bare W(110), reaction HfCl4 → HfCl3* + Cl* at a full inhibitor layer of 1,3-diisopropylimidazol-2-ylidene (bound by IiPr → C9H15N2* + ½ H2; 1.3 per nm²), 1.48 nm² cell | r²SCAN+rVV10 | Bader charge of the reacting W atom at the transition state 0.02 e | Bader charge of the reacting Hf atom at the transition state 1.84 e | Bader charge of the reacting Cl atom at the transition state -0.68 e